Task: estimate the rev-vdW-DF2 result for splitting of CHCHCCHCHC* into co-products CHCCHCHC* and CH* on the (111) face of platinum (remark: not checked against measurements).
Answer: reaction energy (each species adsorbed separately) -0.25 eV